Crystal	Symmetry	Case	Functional	Remark	Result
CeCuOTe	P4/nmm	-	DFT (r2SCAN)	-	density of states within about 0.4 eV of the Fermi level 0.768 states/eV per atom; spin polarisation near the Fermi level 98.17 %; largest spin moment on one atom 0.960 μB
Ge3OTi5	P6_3/mcm	-	DFT (PBEsol)	-	density of states within about 0.4 eV of the Fermi level 0.568 states/eV per atom
intermetallic UPdGa	P31m	neutral uranium vacancy (V(U)), periodic cell with 27 atoms	DFT (r2SCAN)	-	density of states within about 0.4 eV of the Fermi level 0.972 states/eV per atom; spin polarisation near the Fermi level 46.21 %; net spin moment of the cell 19.93 μB; largest spin moment on one atom 2.408 μB
magnesium lanthanum yttrium oxide MgLa2YO	P4/mmm	-	vdW-DF-cx	-	density of states within about 0.4 eV of the Fermi level 0.866 states/eV per atom
intermetallic Au2Bi3	P6_3/mmc	-	DFT (LDA)	-	density of states within about 0.4 eV of the Fermi level 0.389 states/eV per atom
lanthanum cobalt copper carbide La2CoCuC	P4/mmm	-	r²SCAN+SOC	-	density of states within about 0.4 eV of the Fermi level 0.554 states/eV per atom
L12 PtNi3	Pm-3m	Li substituting for Ni, 1 in 24	DFT (PBEsol)	-	density of states within about 0.4 eV of the Fermi level 1.459 states/eV per atom; spin polarisation near the Fermi level -48.55 %; net spin moment of the cell 17.91 μB; largest spin moment on one atom 0.807 μB
CaIrP	P213	Au substituting for Ir, 1 in 8	DFT (r2SCAN)	-	density of states within about 0.4 eV of the Fermi level 0.285 states/eV per atom
intermetallic Pd2Ag7	P-62m	lithium replacing silver (Li(Ag)) (13-fold site), 1 of 21 replaced	r²SCAN+rVV10	-	density of states within about 0.4 eV of the Fermi level 0.279 states/eV per atom
PdAl2	Fm-3m	-	LDA+SOC	-	density of states within about 0.4 eV of the Fermi level 0.379 states/eV per atom
intermetallic Mg3Y3Zn2Al	P31m	-	rev-vdW-DF2	-	density of states within about 0.4 eV of the Fermi level 0.687 states/eV per atom
intermetallic La2Au3Cu	Pmm2	platinum replacing gold (Pt(Au)) (next to 3 Au), 1 of 12 replaced	SG4	-	density of states within about 0.4 eV of the Fermi level 0.682 states/eV per atom
BiN2STi4	P-6m2	-	hybrid DFT (HSE06)	-	density of states within about 0.4 eV of the Fermi level 0.379 states/eV per atom
intermetallic SrAg6Zn6	C2/m	neutral zinc vacancy (V(Zn)) (site 1 of 2), periodic cell with 26 atoms	GAM	-	density of states within about 0.4 eV of the Fermi level 0.349 states/eV per atom
chromium selenide Cr7Se8	C2/m	neutral interstitial nitrogen (N(i)), periodic cell with 30 atoms	DFT (PBEsol)	-	density of states within about 0.4 eV of the Fermi level 0.572 states/eV per atom; spin polarisation near the Fermi level 6.05 %; net spin moment of the cell 7.701 μB; largest spin moment on one atom 3.075 μB
lanthanum tungsten carbide LaW8C9	R3m	dopants far apart	BEEF-vdW	-	density of states within about 0.4 eV of the Fermi level 0.371 states/eV per atom
C15 LaRh2	Fd-3m	Au substituting for Rh, 1 in 16	DFT (LDA)	doubtful: the average over energy may be far from the value at the Fermi level itself, and can even change the other way	density of states within about 0.4 eV of the Fermi level 0.635 states/eV per atom
calcium carbide CaC6	P6_3/mmc	-	optB86b-vdW	-	density of states within about 0.4 eV of the Fermi level 0.201 states/eV per atom
niobium nitride Nb4N5	I4/m	sodium replacing niobium (Na(Nb)), 1 of 16 replaced	DFT (PBEsol)	-	density of states within about 0.4 eV of the Fermi level 0.217 states/eV per atom
ruthenium cobalt gallium germanide RuCoGaGe	F-43m	mercury replacing gallium (Hg(Ga)), 1 of 8 replaced	r²SCAN+rVV10	-	density of states within about 0.4 eV of the Fermi level 0.449 states/eV per atom
intermetallic CaZrIr2	P4/mmm	neutral calcium vacancy (V(Ca)), periodic cell with 32 atoms	HISS	-	density of states within about 0.4 eV of the Fermi level 0.285 states/eV per atom
face-centered cubic gold	-	-	HSE12	doubtful	density of states within about 0.4 eV of the Fermi level 0.295 states/eV per atom
intermetallic Nb6WAl	Pm-3	neutral antisite niobium on the tungsten sublattice (Nb(W)), periodic cell with 32 atoms	OFR2	-	density of states within about 0.4 eV of the Fermi level 0.873 states/eV per atom
intermetallic LaYAuZn	F-43m	neutral antisite gold on the zinc sublattice (Au(Zn)), periodic cell with 32 atoms	hybrid DFT (HSE06)	-	density of states within about 0.4 eV of the Fermi level 0.623 states/eV per atom